Calculated properties

compound & symmetry & system & method & remark & result \\
\hline
Bi6Cu2ThO8Br8 & I4/mmm & - & HSE06+D3 & - & magnetic moment 0.00 μB/atom \\
tantalum nickel beryllium silicide (Ta3Ni4Be2Si2) & Immm & (121) surface, treated as non-magnetic & r2SCAN & - & specific surface energy 2.26 J/m2 \\
Sc3Nb2InB8Sb & P3m1 & - & r2SCAN & - & shear modulus of elasticity 109 GPa; Young's modulus 259 GPa \\
LiNbO3-type ZnTiO3 & R3c & interstitial H & derived from HSE06, and from the study of a defect (r²SCAN, against HSE06's band edges, with one trapped carrier's self-interaction removed), and from the study of a defect (r²SCAN, against HSE06's band edges) & - & energy of formation of singly positively charged hydrogen with the Fermi energy at the hydrogen donor level 2.00 eV \\
lanthanum copper aluminum oxide (La3CuAl2O9) & P-3c1 & - & r2SCAN & - & maximum atomic magnetic moment μ_max 1.04 μ_B; magnetic polarization J 0.00 T; energetic preference for ferromagnetism over the lowest-lying alternative ordering -8 meV per magnetic atom \\
BaCa2(AsO4)2 & R-3 & - & HSE06 & - & magnetic moment 0.00 μB/atom \\
CeTi7O16 & Cm & (111) surface & r2SCAN & with the H2O split & Ead for H2O adsorption -1.89 eV \\
Cd23PtSe24 & Cm & - & HSE06 & - & average volume per atom 24.2 Å3/atom \\
K2PbHgTe4 & I-42m & - & r²SCAN+rVV10 & without spin-orbit coupling & calculated Eg 0.00 eV \\
tin tantalum oxide (Sn2Ta2O7) & Fd-3m & - & HSE06 & - & calculated minimum direct band gap 2.46 eV \\
Be4B6O13 & I-43m & ion: Cu, by: interstitial, directions: 1 & HSE06 (on a learned potential's structures, which DFT didn't relax again where its forces were small, with any size correction from that potential's own relaxations, and in HSE06's lattice) & - & HSE06 migration barrier of interstitial Cu along the lowest-energy path 3.89 eV \\
Sc2TaC2Br & P-3m1 & - & r2SCAN & - & volumetric mass density 7.09 g/cm³; energy above the lowest-energy combination of other phases 33 meV per atom; atomisation energy per atom 6.48 eV atom⁻¹; D(EF) 0.25 per eV per atom \\
CsGaCl4 & Pnma & - & TASK & - & calculated Eg 6.46 eV \\
NaOH·H2O & Pbca & - & r²SCAN+rVV10 & - & calculated minimum direct band gap 5.00 eV \\
B2 RuGa & - & - & r²SCAN+rVV10 & - & magnetic moment 0.00 μB/atom \\
Li2Ga2SiTe2S4 (105) & I-42d & - & r2SCAN & may be polar & specific surface energy 0.46 J/m2 \\
beryllium selenide (BeSe) & P63mc & - & HSE06+D3 & - & enthalpy of formation -0.92 eV atom⁻¹ \\
Li2B3C2N & Cmcm & neutral N vacancy & r2SCAN & - & change in net spin moment caused by a single vacancy 1 μ_B \\
pyrochlore Y2Ge2O7 & - & start: r²SCAN & GW (G0W0@r²SCAN) & - & calculated Eg 5.93 eV \\
Be4Si3BC3N & P3m1 & H at an interstitial site (H_i) & the study of a defect (r²SCAN, against HSE06's band edges) & - & defect formation energy at mid-gap under the most favorable growth conditions 2.32 eV \\
hafnium aluminum carbide (Hf2Al3C4) & P63/mmc & - & r2SCAN & - & average volume per atom 11.7 Å3/atom \\
niobium carbide (Nb2C) & P-3m1 & (01-13) surface & r2SCAN & - & electron work function 3.84 eV \\
LiCu3Sn2O6 & C2/m & - & r2SCAN & - & enthalpy of formation -1.39 eV atom⁻¹ \\
tungsten cobalt silicide (W18Co10Si11) & C2 & - & a learned potential, on a structure that the potential relaxed and DFT didn't & - & V_MLIP (MLIP-relaxed geometry, not DFT-relaxed) 12.83 Å3/atom; MLIP formation energy (MLIP-relaxed structure, no DFT relaxation) -0.234 eV atom⁻¹; energy relative to competing phases from a machine-learning potential, on a geometry optimized with the potential but not with DFT 74 meV per atom \\
Hf2BN & R-3m & (01-15) surface & r2SCAN & - & specific surface energy 2.40 J/m2 \\
scandium aluminum oxide (ScAl7O12) & Pc & (010) surface & r2SCAN & - & specific surface energy 2.06 J/m2 \\
CsNa2Ge3S6 & P-1 & - & HSEsol & - & calculated minimum direct band gap 2.76 eV; calculated Eg^SOC 2.76 eV; volumetric mass density 2.91 g/cm³; energy above the lowest-energy combination of other phases 34 meV per atom \\
Hf10TlGa3C6Bi & P3m1 & - & r2SCAN & - & average volume per atom 16.7 Å3/atom \\
Ta3C2Sb2 & R-3m & - & r2SCAN & - & volumetric mass density 10.93 g/cm³; energy above the lowest-energy combination of other phases 90 meV per atom; atomisation energy per atom 6.69 eV atom⁻¹; D(EF) 0.37 per eV per atom \\
potassium sodium strontium oxide (K2Na4Sr12O15) & P-3m1 & - & r²SCAN+rVV10 & - & average volume per atom 16.8 Å3/atom \\
CsPt3Ga4 & P4/mmm & - & r²SCAN+rVV10 & - & magnetic moment 0.00 μB/atom \\
ordered Ta0.5Nb0.5B (120) & Pmn21 & - & r2SCAN & - & specific surface energy 3.19 J/m2 \\